Relaxed structures from a DFT study of an O vacancy near the interface of Al2O3 on In-terminated InAs(001)

They can include metastable forms and reference structures, such as a clean host or a free molecule. Learned potentials proposed many of the starting structures, and made any amorphous part.

A periodic cell (Al62As40H2In48O103, charge +2), relaxed in r2SCAN:
255
Lattice="12.2171 0 0 0 12.2171 0 -0.1269 -0.2775 28.9809" pbc="T T T"
In 3.329 5.474 0.07
O 10.13 10.134 0.058
In 2.747 0.208 0.403
In 6.31 8.789 0.521
In 6.194 2.964 0.583
In 8.959 6.19 0.566
In 11.924 9.094 0.574
In 9.157 11.975 0.613
As 1.378 4.219 1.414
As 4.449 7.357 1.644
As 1.466 10.615 1.797
As 10.726 1.4 1.878
As 4.442 1.519 1.892
As 7.399 10.647 1.991
As 7.558 4.586 2.071
As 10.62 7.448 2.108
In 0.053 5.806 3.241
In 2.982 8.969 3.217
In 2.829 3.014 3.326
In 9.144 2.956 3.371
In 9.02 9.072 3.415
In -0.01 12.09 3.432
In 5.903 6.032 3.46
In 5.887 12.145 3.473
As 1.485 7.431 4.786
As 1.463 1.421 4.932
As 7.552 1.421 4.864
As 4.392 4.448 4.91
As 10.695 4.42 4.885
As 7.495 7.533 4.924
As 4.421 10.481 4.873
As 10.608 10.566 4.896
In 9.068 5.943 6.339
In 12.121 8.935 6.331
In 5.983 2.909 6.385
In 5.985 9.03 6.45
In 2.944 12.035 6.411
In 9.039 12.07 6.403
In 12.104 2.87 6.46
In 2.931 5.987 6.459
As 4.488 1.341 7.918
As 7.531 4.428 7.892
As 10.584 7.431 7.897
As 1.399 10.487 7.884
As 10.55 1.353 7.953
As 1.4 4.421 7.95
As 4.5 7.472 7.972
As 7.519 10.553 7.955
In 2.925 2.859 9.415
In 9.007 2.887 9.445
In 9.029 8.942 9.409
In 2.967 9.03 9.427
In 12.065 11.981 9.41
In 6.009 5.897 9.477
In 12.043 5.879 9.474
In 5.994 12.064 9.497
As 1.355 1.335 10.919
As 1.452 7.421 10.858
As 10.58 10.429 10.935
As 7.513 1.389 11.027
As 4.452 4.336 10.968
As 10.524 4.34 11.046
As 7.533 7.425 10.997
As 4.444 10.55 11.013
In 2.888 5.882 12.417
In -0.04 8.9 12.387
In 9.045 11.964 12.412
In 2.88 -0.104 12.482
In 12.045 2.752 12.533
In 5.951 8.934 12.481
In 5.912 2.836 12.575
In 9.061 5.931 12.569
As 1.381 10.5 13.939
As 7.456 10.533 13.932
As 1.369 4.351 13.989
As 4.344 7.421 13.953
As 10.783 7.374 13.957
As 10.606 1.101 14.092
As 7.378 4.475 14.098
As 4.378 1.292 14.153
In 8.624 2.426 15.097
In 9.174 9.053 15.178
In 3.176 3.211 15.471
In 2.905 9.084 15.5
In -0.026 5.84 15.616
In 5.751 5.936 15.636
In 5.79 11.765 15.63
H 8.259 7.551 15.75
In 11.985 11.604 15.673
O 7.065 1.242 15.859
O 4.696 9.984 16.171
O 10.99 9.827 16.251
O 3.999 4.936 16.463
O 1.416 6.71 16.974
O 6.34 7.425 17.032
O 11.159 5.033 17.127
O 1.18 0.071 17.179
O 8.819 2.596 17.153
O 2.393 2.614 17.333
Al 5.144 8.681 17.289
O 8.32 9.624 17.27
O 3.736 7.645 17.358
O 1.746 9.612 17.432
O 11.443 1.795 17.519
Al 3.029 6.014 17.5
Al 7.188 1.296 17.615
Al 7.996 7.843 17.561
O 8.246 5.355 17.694
O 9.814 7.614 17.692
Al 0.896 1.71 17.801
Al 10.746 9.119 17.841
O 5.954 0.04 17.873
Al 9.921 5.867 17.917
Al 1.365 8.066 18.128
O 8.632 0.372 18.214
Al 9.932 1.676 18.323
Al 8.157 3.746 18.304
Al 1.871 11.135 18.307
Al 8.646 10.862 18.448
O 6.693 2.753 18.604
O 5.731 9.613 18.625
O 10.409 10.601 18.763
O 12.02 8.452 18.933
Al 2.848 3.195 18.957
O 2.561 4.944 18.963
Al 5.092 11.224 18.975
O 3.404 11.454 18.952
O 5.524 5.106 19.317
O 7.626 7.614 19.382
O 1.365 2.297 19.514
O 9.256 2.985 19.51
O 2.224 7.44 19.514
O 9.853 5.764 19.687
O 0.791 11.51 19.809
Al 5.77 3.511 19.939
Al 6.295 6.488 19.906
O 8.045 10.223 19.939
O 10.625 0.899 20.007
Al 11.21 11.469 20.048
O 4.154 2.668 20.067
Al 6.568 9.183 20.213
O 5.242 7.842 20.348
Al 1.855 5.792 20.429
O 0.077 6.152 20.507
Al 3.529 7.93 20.587
Al 11.674 7.882 20.612
Al 8.862 6.809 20.779
O 5.585 10.841 20.758
Al 9.889 2.205 20.934
Al 10.937 5.079 20.866
Al 0.722 2.828 21.04
O 9.922 8.217 20.971
O 11.267 3.365 21.199
Al 1.607 -0.076 21.278
O 7.338 6.115 21.304
O 3.048 9.478 21.275
Al 8.944 9.796 21.419
O 6.65 3.597 21.459
O 3.082 6.501 21.541
O 10.637 10.62 21.517
O 3.327 0.145 21.603
O 1.58 4.272 21.553
O 5.921 1.195 21.728
Al 4.219 1.743 21.682
O 7.416 8.8 21.937
Al 4.156 10.736 21.915
O 0.853 1.374 22.01
O 0.344 8.381 22.019
O 9.91 5.658 22.152
O 8.918 1.711 22.269
O 8.303 11.237 22.324
Al 6.634 11.874 22.265
O 0.914 11.02 22.441
Al 1.763 9.426 22.556
Al 7.145 2.373 22.702
Al 6.991 5.107 22.7
O 3.596 2.789 22.926
O 5.22 5.132 23.019
Al 4.02 6.41 23.002
Al 11.499 10.788 23.065
O 4.902 7.875 23.195
O 5.414 11.019 23.18
Al 1.466 4.564 23.338
Al 9.044 0.249 23.434
Al 6.619 8.106 23.4
O 10.992 0.291 23.519
O 8.066 3.906 23.462
O 0.135 5.698 23.527
O 3.047 10.444 23.625
Al 0.265 1.315 23.693
O 7.29 0.712 23.776
Al 10.562 5.519 23.766
O 1.912 8.259 23.85
Al 0.155 7.65 23.882
Al 4.627 3.742 23.96
O 7.331 6.544 23.997
O 0.838 3.042 24.145
O 2.803 5.521 24.075
O 6.031 2.731 24.197
O 11.693 9.51 24.24
O 10.584 7.14 24.393
Al 4.307 11.334 24.464
O 9.046 11.367 24.912
O 6.675 9.084 24.951
O 4.47 0.697 25.093
Al 2.757 9.193 25.13
O 0.968 0.791 25.239
Al 8.346 3.681 25.152
O 10.049 4.378 25.151
Al 6.451 1.324 25.313
Al 7.573 10.5 25.511
O 4.519 4.597 25.588
Al 1.325 2.488 25.835
Al 3.395 5.97 25.767
Al 7.378 6.444 25.822
O 0.506 7.656 25.764
O 3.639 7.753 25.799
O 4.296 10.153 25.775
O 8.174 2.073 25.873
Al 12.099 9.373 26.003
Al 10.501 7.085 26.137
O 1.568 10.169 26.125
O 7.291 4.659 26.189
Al 5.283 8.472 26.195
O 6.494 11.767 26.153
O 8.801 7.199 26.51
O 11.507 11.029 26.457
Al 9.804 11.248 26.545
Al 0.857 11.785 26.537
Al 4.093 1.447 26.646
O 2.822 2.547 26.595
O 5.926 6.922 26.603
O 5.661 2.261 26.768
Al 5.68 4.068 26.788
Al 10.893 4.131 26.76
O 0.112 3.121 26.875
O 8.509 10.057 26.922
O 11.457 5.786 26.975
O 10.803 8.576 27.027
O 2.299 5.682 27.104
Al 5.165 11.037 27.11
Al 0.813 6.67 27.226
Al 8.739 1.838 27.571
O 4.049 0.007 27.73
O 9.603 0.315 27.662
O 5.589 9.465 27.722
O 10.009 3.035 27.808
Al 9.131 8.704 27.855
O 1.071 0.49 28.029
H 9.221 5.191 28.052
O 5.043 4.277 28.418
O 0.936 7.614 28.626
O 7.6 1.531 28.838
In 11.936 2.141 28.799
O 8.037 7.805 28.947

A periodic cell (Al62As40H2In48O103, charge +2), relaxed in r2SCAN:
255
Lattice="12.2171 0 0 0 12.2171 0 -0.1269 -0.2775 28.9809" pbc="T T T"
In 2.738 0.197 0.329
In 11.755 2.855 0.359
In 6.273 8.796 0.502
In 11.895 9.086 0.497
In 6.206 2.928 0.65
In 8.953 6.239 0.595
In 9.111 11.895 0.555
As 1.384 4.39 1.582
As 4.402 7.311 1.577
As 1.416 10.645 1.745
As 4.365 1.549 1.9
As 10.571 1.282 2.023
As 7.353 10.642 1.987
As 7.575 4.599 2.075
As 10.601 7.524 2.13
In 2.968 8.979 3.141
In 2.813 3.032 3.402
In 0.004 5.936 3.37
In 5.881 6.065 3.42
In 8.983 9.104 3.449
In 9.074 2.956 3.466
In 0.011 12.066 3.482
In 5.83 12.17 3.455
As 1.497 7.526 4.83
As 4.386 10.482 4.845
As 7.476 1.419 4.903
As 10.662 4.441 4.917
As 4.395 4.494 4.921
As 7.462 7.542 4.925
As 10.58 10.585 4.928
As 1.437 1.435 4.972
In 5.939 2.936 6.418
In 9.027 5.964 6.36
In 5.953 9.049 6.442
In 12.094 8.974 6.377
In 2.934 12.035 6.418
In 9.011 12.094 6.425
In 12.078 2.895 6.493
In 2.926 6.023 6.469
As 4.452 1.358 7.93
As 7.5 4.447 7.91
As 1.388 4.454 7.949
As 10.555 7.447 7.905
As 1.382 10.518 7.908
As 10.522 1.376 7.97
As 4.488 7.498 7.987
As 7.488 10.566 7.953
In 2.895 2.882 9.424
In 2.945 9.047 9.44
In 9.003 8.962 9.413
In 12.047 12.012 9.429
In 8.985 2.913 9.461
In 5.983 5.916 9.498
In 12.022 5.9 9.476
In 5.974 12.085 9.496
As 1.331 1.367 10.931
As 1.426 7.438 10.859
As 10.562 10.444 10.931
As 7.493 1.404 11.022
As 4.419 4.354 10.979
As 10.517 4.357 11.046
As 7.521 7.441 10.999
As 4.42 10.578 11.003
In 2.836 5.886 12.43
In -0.054 8.924 12.392
In 9.03 11.981 12.404
In 2.874 -0.068 12.48
In 5.927 8.958 12.458
In 5.889 2.845 12.569
In 12.021 2.772 12.554
In 9.07 5.96 12.566
As 4.292 7.47 13.908
As 7.447 10.538 13.904
As 1.336 10.569 13.929
As 1.344 4.346 14.022
As 10.786 7.393 13.963
As 10.577 1.113 14.094
As 7.383 4.487 14.055
As 4.402 1.27 14.156
In 8.589 2.435 15.093
In 9.166 9.081 15.172
In 3.168 3.16 15.462
In 5.758 5.981 15.52
In 2.895 9.179 15.453
In -0.066 5.836 15.646
H 8.297 7.559 15.74
In 5.832 11.736 15.661
In 11.965 11.654 15.711
O 7.037 1.254 15.879
O 10.99 9.844 16.233
O 4.683 10.005 16.175
O 4.042 4.921 16.342
O 6.311 7.491 16.878
O 1.429 6.666 16.964
O 8.844 2.618 17.126
O 1.147 0.051 17.233
O 11.097 5.112 17.17
O 8.206 9.702 17.192
O 2.421 2.575 17.348
O 3.69 7.631 17.319
Al 5.094 8.679 17.282
Al 3.063 5.965 17.372
O 11.488 1.855 17.514
Al 7.934 7.928 17.523
O 1.819 9.637 17.457
Al 7.209 1.266 17.632
O 9.76 7.69 17.725
O 8.215 5.372 17.769
Al 10.824 9.1 17.816
O 6.032 -0.042 17.913
Al 0.924 1.694 17.869
Al 9.864 5.942 17.98
O 8.691 0.365 18.147
Al 1.505 8.051 18.092
Al 9.963 1.689 18.292
Al 8.166 3.738 18.297
Al 8.656 10.857 18.415
Al 1.891 11.153 18.37
O 6.717 2.716 18.608
O 5.54 9.549 18.712
O 2.664 4.904 18.843
O 10.421 10.548 18.752
O 12.104 8.41 18.857
Al 2.912 3.138 18.968
Al 5.083 11.223 19.028
O 3.423 11.571 18.952
O 7.463 7.723 19.253
O 5.62 5.08 19.388
O 9.256 2.965 19.486
O 2.328 7.41 19.519
O 1.469 2.222 19.585
O 9.918 5.78 19.742
Al 6.44 6.459 19.923
O 8.033 10.218 19.901
O 0.812 11.52 19.876
O 10.622 0.854 19.95
Al 5.846 3.475 19.973
Al 11.223 11.441 20.034
O 4.225 2.656 20.073
Al 1.916 5.768 20.222
Al 6.576 9.116 20.182
O 0.169 6.131 20.371
O 5.279 7.706 20.504
Al 11.71 7.846 20.523
Al 3.576 7.899 20.643
Al 11.103 4.985 20.74
O 5.597 10.845 20.816
Al 9.948 2.188 20.884
O 11.385 3.288 20.905
O 9.966 8.146 21.027
Al 0.822 2.813 21.128
Al 9.174 6.581 21.165
O 3.093 9.466 21.241
O 7.522 6.094 21.314
Al 1.57 -0.016 21.397
O 1.712 4.304 21.378
Al 8.944 9.773 21.378
O 6.767 3.587 21.476
O 10.617 10.601 21.488
O 3.317 0.166 21.638
O 5.953 1.216 21.724
Al 4.239 1.744 21.688
O 3.04 6.415 21.654
O 0.383 8.392 21.877
O 7.45 8.801 21.917
Al 4.148 10.744 21.974
O 0.849 1.419 22.178
O 8.968 1.694 22.213
O 10.19 5.429 22.186
Al 6.62 11.862 22.223
O 8.281 11.216 22.304
Al 1.741 9.411 22.452
O 0.894 10.99 22.465
Al 7.214 2.342 22.717
Al 7.106 5.049 22.686
O 3.615 2.883 22.859
Al 1.978 5.251 22.863
O 5.358 5.105 23.033
Al 4.285 6.465 22.991
Al 11.475 10.749 23.046
O 4.982 7.985 23.214
O 5.383 11.175 23.249
Al 9.072 0.22 23.381
O 0.463 5.814 23.373
Al 6.71 8.133 23.376
O 10.94 0.224 23.524
O 8.107 3.853 23.546
O 3.067 10.428 23.559
O 11.737 3.288 23.712
O 1.894 8.266 23.743
O 7.383 0.754 23.785
Al -0.088 1.604 23.766
Al 11.046 4.999 23.783
O 7.381 6.546 23.928
Al 0.164 7.584 23.864
Al 4.658 3.719 23.972
O 3.115 5.707 24.108
O 6.011 2.639 24.202
O 11.57 9.386 24.157
O 10.757 6.745 24.38
Al 4.189 11.435 24.483
O 6.692 9.073 24.935
O 9.016 11.356 24.9
Al 2.692 9.205 25.026
O 3.961 0.726 25.206
Al 8.431 3.706 25.236
O 0.757 1.088 25.303
Al 6.624 1.357 25.348
O 10.046 4.396 25.422
Al 7.539 10.523 25.459
O 4.484 4.421 25.631
Al 7.284 6.385 25.722
O 0.605 7.689 25.719
O 4.28 10.202 25.743
Al 3.725 6.077 25.835
O 3.55 7.879 25.811
Al 12.02 9.297 25.916
O 1.488 10.208 25.903
O 8.234 2.1 25.968
O 6.424 11.802 26.05
Al 10.414 6.872 26.073
Al 5.213 8.524 26.055
O 7.253 4.64 26.196
O 5.643 6.792 26.232
Al 0.769 11.763 26.283
O 8.69 7.157 26.421
O 11.447 10.963 26.392
Al 9.758 11.238 26.532
Al 4.112 1.41 26.785
Al 1.32 2.023 26.796
O 5.712 2.159 26.765
Al 5.692 3.945 26.786
Al 10.927 4.138 26.949
O 10.713 8.451 26.876
O 8.43 10.075 26.908
O 11.575 5.778 27.01
O 2.47 5.772 27.098
Al 5.179 10.995 27.081
O 2.891 2.523 27.227
Al 0.921 6.716 27.16
O 0.108 3.119 27.312
O 5.632 9.392 27.623
O 9.601 0.305 27.667
O 1.229 0.45 27.732
Al 8.76 1.841 27.671
Al 9.076 8.648 27.723
O 4.203 -0.044 27.872
O 9.926 3.122 28.039
H 9.397 5.383 28.068
O 5.132 4.239 28.429
O 0.96 7.703 28.551
O 7.595 1.469 28.897
In 3.217 5.043 28.945
O 7.973 7.783 28.86
O 9.985 9.812 28.909

A periodic cell (Al62As40H2In48O103), relaxed in r2SCAN:
255
Lattice="12.2171 0 0 0 12.2171 0 -0.1269 -0.2775 28.9809" pbc="T T T"
In 9.218 6.134 0.028
O 10.428 10.382 0.024
H 10.55 4.974 0.083
In 3.488 5.618 0.096
In 2.505 0.625 0.277
In 6.537 8.85 0.468
In 9.303 0.009 0.576
In 0.55 2.643 0.552
In 6.242 2.962 0.672
In 12.136 9.251 0.749
As 4.605 7.532 1.632
As 1.638 4.702 1.763
As 7.694 4.79 1.815
As 1.644 10.839 1.828
As 4.513 1.494 1.91
As 7.598 10.764 1.932
As 10.776 1.635 1.956
As 10.599 7.566 1.981
In 3.12 9.162 3.228
In 9.179 3.209 3.329
In 0.053 0.019 3.434
In 6.065 0.047 3.447
In 3.1 3.144 3.378
In 6.087 6.144 3.369
In 0.061 6.184 3.366
In 9.178 9.21 3.406
As 1.574 1.578 4.911
As 7.674 1.59 4.866
As 4.605 4.619 4.943
As 10.771 4.599 4.896
As 1.621 7.672 4.871
As 7.618 7.664 4.899
As 4.588 10.625 4.89
As 10.711 10.707 4.938
In 3.044 -0.04 6.379
In 9.14 0.011 6.407
In -0.014 3.015 6.431
In 6.105 3.024 6.421
In 9.155 6.089 6.364
In 0.007 9.119 6.402
In 3.054 6.116 6.451
In 6.099 9.126 6.452
As 4.572 1.465 7.931
As 1.503 4.551 7.945
As 7.634 4.558 7.926
As 10.67 7.576 7.93
As 1.518 10.655 7.921
As 10.659 1.501 7.956
As 4.608 7.586 7.995
As 7.613 10.679 7.954
In 12.155 -0.088 9.425
In 3 2.97 9.429
In 3.053 9.136 9.431
In 9.099 9.072 9.44
In 6.061 -0.058 9.498
In 9.099 3.002 9.457
In 6.09 5.996 9.507
In 12.126 5.992 9.473
As 1.532 7.528 10.864
As 10.643 10.586 10.943
As 1.439 1.448 10.959
As 7.581 1.494 11.017
As 4.541 4.419 11
As 7.608 7.526 11.026
As 4.506 10.65 11.028
As 10.614 4.44 11.056
In 9.102 -0.111 12.445
In 2.945 5.953 12.42
In 0.03 9.039 12.356
In 2.941 -0.023 12.519
In 5.988 9.013 12.494
In 12.09 2.831 12.561
In 5.994 2.897 12.613
In 9.133 6.008 12.585
As 10.851 7.504 13.9
As 7.492 10.643 13.907
As 1.452 4.382 13.99
As 4.385 7.485 13.957
As 1.34 10.664 13.966
As 7.49 4.496 14.129
As 10.619 1.232 14.166
As 4.477 1.317 14.196
In 9.134 9.078 15.134
In 8.696 2.523 15.347
In 2.893 9.198 15.416
In 3.16 3.134 15.526
In -0.039 5.877 15.502
In 5.808 5.915 15.597
H 8.183 7.61 15.572
In 5.874 11.768 15.702
In 11.899 11.707 15.775
O 7.127 1.269 16.021
O 10.936 9.865 16.226
O 4.68 10.01 16.181
O 4.052 4.887 16.39
O 10.854 5.084 16.763
O 6.324 7.474 16.915
O 1.372 6.571 16.982
O 1.198 0.002 17.206
Al 5.059 8.637 17.241
O 8.159 9.728 17.217
O 3.686 7.567 17.277
O 2.333 2.537 17.373
O 8.922 2.608 17.386
Al 3.034 5.922 17.404
O 1.754 9.54 17.406
O 9.649 7.667 17.614
Al 7.856 8.004 17.625
O 11.404 1.547 17.712
O 8.052 5.232 17.701
Al 9.689 5.876 17.7
Al 7.173 1.246 17.782
Al 10.72 9.101 17.791
O 5.974 -0.072 17.949
Al 0.881 1.587 17.962
Al 1.384 7.979 18.066
Al 1.838 11.044 18.332
O 8.601 0.365 18.407
Al 8.139 3.696 18.519
Al 8.586 10.853 18.477
Al 9.922 1.655 18.634
O 6.658 2.687 18.72
O 5.584 9.464 18.666
O 10.351 10.561 18.734
O 11.999 8.389 18.825
O 2.617 4.822 18.854
Al 2.842 3.052 19.016
Al 5.044 11.112 19.005
O 3.371 11.381 18.959
O 2.266 7.322 19.45
O 7.466 7.575 19.354
O 5.503 5.002 19.495
O 9.83 5.733 19.457
O 1.473 2.076 19.638
O 9.092 2.897 19.816
O 0.741 11.396 19.823
O 7.966 10.082 19.894
Al 6.312 6.381 20.014
O 4.167 2.567 20.101
Al 5.776 3.41 20.093
Al 11.149 11.414 20.054
O 10.575 0.832 20.247
Al 1.821 5.674 20.194
Al 6.491 9.042 20.228
O 11.456 3.332 20.25
O 0.099 6.13 20.263
Al 11.028 4.955 20.453
O 5.173 7.67 20.462
Al 11.614 7.807 20.498
Al 3.465 7.805 20.614
Al 9.001 6.525 20.843
O 5.523 10.686 20.779
O 9.862 8.053 20.918
Al 0.603 2.724 21.149
Al 10.034 2.285 21.249
O 2.954 9.341 21.25
Al 1.56 -0.202 21.324
O 1.578 4.23 21.4
O 7.424 6.019 21.367
Al 8.871 9.654 21.365
O 10.573 10.396 21.396
O 3.296 -0.034 21.617
O 5.853 1.042 21.612
O 6.74 3.525 21.596
O 2.896 6.374 21.639
Al 4.132 1.582 21.661
O 10.074 5.398 21.867
O 0.279 8.255 21.908
O 7.346 8.735 21.956
Al 4.079 10.55 21.955
O 0.94 1.234 22.087
O 8.24 11.134 22.233
Al 6.536 11.68 22.2
O 8.783 1.672 22.39
O 0.818 10.847 22.445
Al 1.653 9.262 22.518
Al 7.022 2.098 22.613
O 11.286 2.696 22.601
Al 7.104 5.049 22.844
Al 1.691 5.28 22.816
O 3.647 2.717 22.87
O 5.277 5.103 23.002
Al 4.134 6.404 23.006
Al 11.369 10.55 22.957
O 4.855 7.932 23.16
O 5.353 10.848 23.185
O 10.764 -0.029 23.392
Al 8.889 0.122 23.397
Al 11.957 1.291 23.437
O 0.135 5.672 23.354
Al 6.575 8.13 23.457
Al 10.346 5.054 23.627
O 3.014 10.279 23.59
O 7.085 0.504 23.697
O 8.504 4.34 23.745
Al -0.077 7.453 23.801
O 1.775 8.097 23.809
Al 4.654 3.675 23.898
O 2.885 5.588 24.042
O 6.125 2.721 24.073
O 7.198 6.577 24.078
O 11.428 9.231 24.101
O 10.397 6.733 24.307
Al 4.256 11.221 24.467
O 8.863 11.326 24.919
O 4.332 0.63 24.99
O 0.514 0.985 25.022
Al 2.702 9.049 25.027
O 6.618 9.069 25.031
O 10.482 3.999 25.123
Al 6.391 1.265 25.234
Al 8.62 3.621 25.439
O 4.454 4.504 25.547
Al 7.466 10.484 25.642
O 8.076 1.88 25.713
O 0.259 7.471 25.673
O 3.664 7.668 25.745
Al 3.358 5.888 25.759
O 1.36 9.984 25.781
O 4.156 10.098 25.826
Al 7.326 6.205 25.856
Al 11.877 9.183 25.877
Al 0.696 11.606 25.999
O 7.12 4.451 26.112
Al 10.466 6.784 26.067
O 11.352 10.886 26.223
O 6.337 11.73 26.161
Al 5.27 8.416 26.251
Al 1.116 1.878 26.528
O 2.693 2.501 26.522
Al 9.729 11.369 26.469
Al 3.972 1.38 26.555
O 5.556 2.159 26.651
O 8.903 6.239 26.654
O 5.996 6.91 26.706
Al 5.581 3.92 26.758
O 10.489 8.415 26.805
Al 10.953 3.988 26.854
O 11.524 5.648 27.056
O 8.477 10.2 27.069
O 9.342 3.401 27.242
O 2.314 5.743 27.164
Al 0.77 6.664 27.206
Al 5.023 11.016 27.152
O 1.298 0.285 27.313
Al 8.598 1.832 27.433
O -0.039 2.86 27.378
O 9.691 0.469 27.567
O 5.567 9.461 27.735
O 4.016 0.057 27.77
Al 9.344 9.004 28.021
O 0.833 7.926 28.337
O 5.001 4.187 28.4
O 7.608 1.497 28.815
O 8.257 7.852 28.772
